ZrNb3C3 (R3m) (at 1.5 GPa) was studied in N12 (remark: doubtful: the average over energy may be far from the value at the Fermi level itself, and can even change the other way), where its DOS near EF (about ±0.2 eV) equals 0.634 states/eV per atom. Within HSE06 hybrid DFT, MgNbPt2 (P4/mmm) (remark: doubtful) is found to have an average band velocity magnitude at EF of 8.141 10⁵ m/s. tetragonal Cd3Zn2Te5 (I-4m2, #119) was studied in DFT (PBEsol), where its me* equals 0.07 mₑ. Within r2SCAN+D3(BJ), triclinic ZrAuCl6 (P-1, #2) (biaxial ε∥ = -1%, (010) plane) is found to have a minimum optical phonon frequency ω_min at the Γ point (imaginary modes negative) of 56.88 cm^-1.